Simulation summary

gas-phase dissociative ionization e⁻ + InCl2(dmp) → InCl2⁺ + dmp + 2 e⁻, dmp: 3-dimethylaminopropyl
functional: B2GP-PLYP-D3(BJ)//ωB97X-D3(BJ)
remark: not checked against measurements
0 K thermochemical threshold energy: 11.74 eV

the gas-phase dissociative ionization e⁻ + TeCl(SH) → Te(SH)⁺ + Cl + 2 e⁻
functional: r²SCAN-D4//ωB97X-D3(BJ)
remark: not checked against measurements; a ground state's spin is unsure
0 K thermochemical threshold energy: 11.06 eV

electron-impact ion-pair formation from gas-phase CH2OH giving HCHO⁺ and H⁻, parent molecule: hydroxymethyl radical
functional: ωB97M-V//ωB97X-D3(BJ)
remark: not checked against measurements
0 K thermochemical threshold energy: 11.23 eV

the gas-phase dissociative electron attachment e⁻ + Ni(EtCp)H → Ni(EtCp) + H⁻
functional: r²SCAN-D4//ωB97X-D3(BJ)
remark: not checked against measurements
0 K thermochemical threshold energy: 2.52 eV

the gas-phase dissociative ionization e⁻ + SiH2(OtBu) → SiH2⁺ + OtBu + 2 e⁻
functional: ωB97M-V//ωB97X-D3(BJ)
remark: not checked against measurements
0 K thermochemical threshold energy: 12.68 eV

gas-phase EI fragmentation AsH2(NCO) + e⁻ → [AsH(NCO)]⁺ + H + 2e⁻
functional: ωB97M-V//ωB97X-D3(BJ)
remark: not checked against measurements
0 K thermochemical threshold energy: 11.41 eV

gas-phase dissociative electron attachment e⁻ + ZnMe(OEt) → Zn(OEt) + CH3⁻
functional: ωB97M-V//ωB97X-D3(BJ)
remark: not checked against measurements
0 K thermochemical threshold energy: 3.20 eV

gas-phase dissociative attachment (e + BCl(NH2) → NH2 + BCl⁻)
functional: CCSD(T)//ωB97X-D3(BJ)
remark: not checked against measurements
0 K thermochemical threshold energy: 4.02 eV

the gas-phase dissociative ionization e⁻ + SiH2Cl2 → SiH2Cl⁺ + Cl + 2 e⁻
functional: PBE0-D3(BJ)//ωB97X-D3(BJ)
remark: not checked against measurements
0 K thermochemical threshold energy: 12.59 eV

gas-phase dissociative electron attachment e⁻ + Mg(OMe)2 → Mg(OMe)⁻ + OCH3
functional: r²SCAN-D4//ωB97X-D3(BJ)
remark: not checked against measurements
0 K thermochemical threshold energy: 2.67 eV

gas-phase ion-pair formation e⁻ + HfCpBr3 → HfBr3⁺ + Cp⁻ + e⁻
functional: ωB97M-V//ωB97X-D3(BJ)
remark: not checked against measurements
0 K thermochemical threshold energy: 10.42 eV

gas-phase dissociative attachment (e + CoBr(CO)3 → CO + CoBr(CO)2⁻)
functional: ωB97M-V//ωB97X-D3(BJ)
remark: not checked against measurements; a ground state's spin is unsure; spin-contaminated
0 K thermochemical threshold energy: -0.75 eV

electron-impact ion-pair formation from gas-phase CFBrI2 giving CFBrI⁺ and I⁻
functional: CCSD(T)//ωB97X-D3(BJ)
remark: not checked against measurements
0 K thermochemical threshold energy: 6.69 eV

gas-phase electron-impact dissociative ionization e + Zr(OH)4 → Zr(OH)3⁺ + OH + 2e
functional: CCSD(T)//ωB97X-D3(BJ)
remark: not checked against measurements
0 K thermochemical threshold energy: 11.81 eV

the gas-phase ion-pair formation e⁻ + C(OH)2 → C(OH)⁺ + OH⁻ + e⁻
functional: B2GP-PLYP-D3(BJ)//ωB97X-D3(BJ)
remark: not checked against measurements
0 K thermochemical threshold energy: 10.85 eV

gas-phase EI fragmentation HfClBr2 + e⁻ → [HfClBr]⁺ + Br + 2e⁻
functional: ωB97M-V//ωB97X-D3(BJ)
remark: not checked against measurements
0 K thermochemical threshold energy: 11.89 eV